Calculated properties

V3C2N (Immm, orthorhombic), (001) biaxial strain, ε = +1% by r2SCAN (remark: without LO-TO splitting) → ω_max(Γ) 688 cm^-1
Ba2HfS4 (I4/mmm), -2.25% biaxial strain in the (001) plane by PBEsol (remark: without LO-TO splitting) → ω_max(Γ) 423 cm^-1
Ti6SiAs (Pm-3, cubic) by r2SCAN-L → E_f -0.45 eV atom⁻¹
In3Sc3BN7 (R3m, rhombohedral) by MGGAC (remark: doubtful) → hole eff. mass (directional harmonic avg.) 1.625 m₀